Computed values

crystal & system & method & remark & C_Q (e²qQ/h) of ⁶⁷Zn [MHz] & asymmetry parameter η of the electric field gradient tensor \\
\hline
amorphous In-Zn oxide (In:Zn = 1:5) & Zn atom (bonded to 4 O at 1.92 to 2.04 Å), defect-free, quenched sample 4 & DFT (r2SCAN) & such values missed their lab check; a learned potential made the glass & 23.0 & 0.35 \\